Compound; Space group; Method; Result
In2O(PO4); P-1; r2SCAN meta-GGA; "percentage change in lattice constant a for a volume change of 1% 0.31; percent change in lattice parameter b per 1% change in volume 0.24; % change in c per 1% change in cell volume 0.48"
Mg3Nb6O11; P-3m1; r2SCAN meta-GGA; "percentage change in lattice constant a for a volume change of 1% 0.33; % change in c per 1% change in cell volume 0.35"
LaO; Fddd; r2SCAN+rVV10; "percentage change in lattice constant a for a volume change of 1% 0.00; percent change in lattice parameter b per 1% change in volume 0.68; % change in c per 1% change in cell volume 0.33"
Bi3AsTe6; R3m; r2SCAN+rVV10; "percentage change in lattice constant a for a volume change of 1% 0.16; % change in c per 1% change in cell volume 0.67"
Cu2Ga2Se3S; C2; r2SCAN meta-GGA; "percentage change in lattice constant a for a volume change of 1% 0.33; percent change in lattice parameter b per 1% change in volume 0.33; % change in c per 1% change in cell volume 0.34"
ScIr3B4; P6_3/m; r2SCAN meta-GGA; "percentage change in lattice constant a for a volume change of 1% 0.36; % change in c per 1% change in cell volume 0.28"
MgFeIrO6; P-31c; r2SCAN+U; "percentage change in lattice constant a for a volume change of 1% 0.27; % change in c per 1% change in cell volume 0.45"
BiCuOTe; P4/nmm; r2SCAN meta-GGA; "percentage change in lattice constant a for a volume change of 1% 0.27; % change in c per 1% change in cell volume 0.47"
LiTaO2; P6_3/mmc; r2SCAN meta-GGA; "percentage change in lattice constant a for a volume change of 1% 0.23; % change in c per 1% change in cell volume 0.54"
Ba4MgSi2N6; Fddd; r2SCAN meta-GGA; "percentage change in lattice constant a for a volume change of 1% 0.26; percent change in lattice parameter b per 1% change in volume 0.46; % change in c per 1% change in cell volume 0.28"
thortveitite-type Sc2Ge2O7; -; r2SCAN meta-GGA; "percentage change in lattice constant a for a volume change of 1% 0.27; percent change in lattice parameter b per 1% change in volume 0.47; % change in c per 1% change in cell volume 0.31"
BaTb2ZnO5; Pnma; r2SCAN meta-GGA; "percentage change in lattice constant a for a volume change of 1% 0.32; percent change in lattice parameter b per 1% change in volume 0.29; % change in c per 1% change in cell volume 0.40"
Ba4Hf3S10; I4/mmm; r2SCAN+rVV10; "percentage change in lattice constant a for a volume change of 1% 0.32; % change in c per 1% change in cell volume 0.36"
φ-Mn3Al10; -; r2SCAN meta-GGA; "percentage change in lattice constant a for a volume change of 1% 0.29; % change in c per 1% change in cell volume 0.43"
Ta2Se; P4/nmm; r2SCAN+rVV10; "percentage change in lattice constant a for a volume change of 1% 0.11; % change in c per 1% change in cell volume 0.78"
ScSbS3; P2_1/m; r2SCAN+rVV10; "percentage change in lattice constant a for a volume change of 1% 0.14; percent change in lattice parameter b per 1% change in volume 0.14; % change in c per 1% change in cell volume 0.72"
In2AlAs3; I-4m2; r2SCAN+rVV10; "percentage change in lattice constant a for a volume change of 1% 0.33; % change in c per 1% change in cell volume 0.34"
B2O3-I; -; r2SCAN meta-GGA; "percentage change in lattice constant a for a volume change of 1% 0.16; % change in c per 1% change in cell volume 0.68"
CaFeSi2O6; C2/c; r2SCAN+U; "percentage change in lattice constant a for a volume change of 1% 0.31; percent change in lattice parameter b per 1% change in volume 0.41; % change in c per 1% change in cell volume 0.38"
FeVO4; Cmcm; r2SCAN+U; "percentage change in lattice constant a for a volume change of 1% 0.08; percent change in lattice parameter b per 1% change in volume 0.49; % change in c per 1% change in cell volume 0.43"
RbGaCr2O8; C2/m; r2SCAN meta-GGA; "percentage change in lattice constant a for a volume change of 1% 0.53; percent change in lattice parameter b per 1% change in volume -0.01; % change in c per 1% change in cell volume 0.42"
B82-Zr2Al; -; r2SCAN meta-GGA; "percentage change in lattice constant a for a volume change of 1% 0.31; % change in c per 1% change in cell volume 0.37"
MnAs2O6; P-31m; r2SCAN+U; "percentage change in lattice constant a for a volume change of 1% 0.19; % change in c per 1% change in cell volume 0.62"
YCu2Si2; I4/mmm; r2SCAN meta-GGA; "percentage change in lattice constant a for a volume change of 1% 0.35; % change in c per 1% change in cell volume 0.29"
Rh2O3(II)-type Fe2O3; -; r2SCAN+U; "percentage change in lattice constant a for a volume change of 1% 0.34; percent change in lattice parameter b per 1% change in volume 0.31; % change in c per 1% change in cell volume 0.35"
BaCdO2; Pnma; r2SCAN meta-GGA; "percentage change in lattice constant a for a volume change of 1% 0.34; percent change in lattice parameter b per 1% change in volume 0.33; % change in c per 1% change in cell volume 0.33"
ScTiN2; R-3m; r2SCAN meta-GGA; "percentage change in lattice constant a for a volume change of 1% 0.34; % change in c per 1% change in cell volume 0.32"
CaAgBi; P63/mmc; r2SCAN+rVV10; "percentage change in lattice constant a for a volume change of 1% 0.16; % change in c per 1% change in cell volume 0.68"
EuTl2; P6_3/mmc; r2SCAN meta-GGA; "percentage change in lattice constant a for a volume change of 1% 0.23; % change in c per 1% change in cell volume 0.55"
YBiO3; Pnma; r2SCAN meta-GGA; "percentage change in lattice constant a for a volume change of 1% 0.33; percent change in lattice parameter b per 1% change in volume 0.40; % change in c per 1% change in cell volume 0.27"
WO2; P4_2/mnm; r2SCAN+U; "percentage change in lattice constant a for a volume change of 1% 0.41; % change in c per 1% change in cell volume 0.18"
M-Nb2O5; -; r2SCAN meta-GGA; "percentage change in lattice constant a for a volume change of 1% 0.37; % change in c per 1% change in cell volume 0.26"